{"formula": "trigonal ordered Mg₀.₅Cd₀.₅Te", "sg": "P3m1, no. 156", "xc": "HSE06@PBE", "calculated bandgap [eV]": 1.95}
{"formula": "rhombohedral ordered AlP₀.₇₅Sb₀.₂₅", "sg": "R3m, no. 160", "xc": "r2SCANh", "calculated bandgap [eV]": 0.88}
{"formula": "gallium(III) phosphide (110) surface", "case": "7.7 Å thick film", "xc": "GLLB-SC", "calculated bandgap [eV]": 2.21, "lab value": "bulk GaP (zinc blende, F-43m): band gap 2.26 eV (indirect)"}
{"formula": "BiSc₃Se₂Te₄", "case": "atomically thin sheet", "xc": "GGA-PBEsol", "calculated bandgap [eV]": 0.69}
{"formula": "cubic spinel ZIS", "xc": "PBEsol+D3", "calculated bandgap [eV]": 1.43, "lab value": "band gap 2.4 eV (spinel, 80 K, photoluminescence and resonant Raman)"}
{"formula": "orthorhombic silver sulphide", "sg": "Cmcm, no. 63", "xc": "HSE06@PBE", "calculated bandgap [eV]": 2.21, "lab value": "Ag2S (α, monoclinic): band gap 1.0 eV (298 K, approximate value)"}
{"formula": "Y2SSe2", "sg": "P-6m2", "xc": "HSE06@PBE", "calculated bandgap [eV]": 1.87}
{"formula": "ZrSnS4", "sg": "P2/m", "xc": "HSE", "calculated bandgap [eV]": 0.48}